When Tl4InGa3Se8 (thallium indium gallium selenide) in P-42m, tetragonal is calculated with DFT-r2SCAN, the orientationally averaged effective hole mass (harmonic average) is 0.613 m_e and the mixing energy relative to TlInSe2 and TlGaSe2 in the I4/mcm structure is 3.989 meV/atom. When Mg2CdHgI8 (magnesium cadmium mercury iodide) in Pm, monoclinic is calculated with PBE+D3, the orientationally averaged effective hole mass (harmonic average) is 1.180 m_e. When a two-dimensional crystal of Zr3S4Se2 in C2/m, monoclinic (2 monolayers) is calculated with DFT (LDA), the orientationally averaged effective hole mass (harmonic average) is 0.196 m_e. When KRb3Pd6Te8 (potassium rubidium palladium telluride) in C2, monoclinic is calculated with WC, the orientationally averaged effective hole mass (harmonic average) is 0.746 m_e. When a two-dimensional crystal of WMoS2Se2 in Cm, monoclinic (2 monolayers) is calculated with LDA (VWN), the orientationally averaged effective hole mass (harmonic average) is 1.368 m_e. We ran r²SCAN+D3(BJ) on ZnGa2S4 (zinc gallium sulfide) in R-3m, rhombohedral and found that its orientationally averaged effective hole mass (harmonic average) is 0.866 m_e. We ran LAK on InBr3 (indium bromide) in C2/m, monoclinic and found that its orientationally averaged effective hole mass (harmonic average) is 1.585 m_e. When Cs2PbGeI6 in Pmc21 is calculated with DFT-PBE, the orientationally averaged effective hole mass (harmonic average) is 1.241 m_e. When a two-dimensional crystal of HfPt2S6 (hafnium platinum sulfide) in P-31m, trigonal (2 monolayers) is calculated with SCAN, the orientationally averaged effective hole mass (harmonic average) is 0.999 m_e. We ran DFT-PBEsol on GeSn4SiN8 in Pm, monoclinic (remark: doubtful) and found that its orientationally averaged effective hole mass (harmonic average) is 6.088 m_e. When Hf2ZrPtS8 (hafnium zirconium platinum sulfide) in P-1, triclinic is calculated with DFT (LDA) (remark: doubtful: the gap is so narrow that the bands may be inverted), the orientationally averaged effective hole mass (harmonic average) is 0.510 m_e. We ran mBJ on Cs4GaB3Se12 in P1, triclinic and found that its orientationally averaged effective hole mass (harmonic average) is 2.262 m_e. When Ti3SiO8 in C222, orthorhombic is calculated with PW91 (remark: doubtful), the orientationally averaged effective hole mass (harmonic average) is 2.901 m_e. We ran DFT-PBEsol on Cs6ZnSe4 (cesium zinc selenide) in P6_3mc, hexagonal and found that its orientationally averaged effective hole mass (harmonic average) is 1.696 m_e. When Y3Sc2InN6 (yttrium scandium indium nitride) in Cm, monoclinic is calculated with DFT (LDA), the orientationally averaged effective hole mass (harmonic average) is 0.572 m_e. When Cd6TeS3Se2 in Cm, monoclinic is calculated with PBE+D3(BJ) (remark: doubtful), the orientationally averaged effective hole mass (harmonic average) is 0.250 m_e. When Ba2OI2 in Ibam, orthorhombic is calculated with PBE+D3 (remark: doubtful), the orientationally averaged effective hole mass (harmonic average) is 1.808 m_e. When ThSe3 in P21/m is calculated with rVV10 (remark: doubtful), the orientationally averaged effective hole mass (harmonic average) is 2.079 m_e. We ran DFT-r2SCAN on HfZrGeTiO8 in I-4 and found that its orientationally averaged effective hole mass (harmonic average) is 1.827 m_e. When KInS2 in I-42d is calculated with DFT-PBEsol, the orientationally averaged effective hole mass (harmonic average) is 0.717 m_e. We ran WC on ScAlSi2O7 in C2, monoclinic and found that its orientationally averaged effective hole mass (harmonic average) is 2.401 m_e. When La2B4O8BrCl in P1, triclinic is calculated with DFT-r2SCAN (remark: doubtful), the orientationally averaged effective hole mass (harmonic average) is 2.088 m_e. When a two-dimensional crystal of TiS3 (titanium sulfide) is calculated with DFT-r2SCAN, the orientationally averaged effective hole mass (harmonic average) is 0.455 m_e and the average in-plane Young's modulus Y_2D is 95.40 N/m. When SrPbSi2O6 in P4/mmm, tetragonal is calculated with DFT-PBEsol, the orientationally averaged effective hole mass (harmonic average) is 0.666 m_e.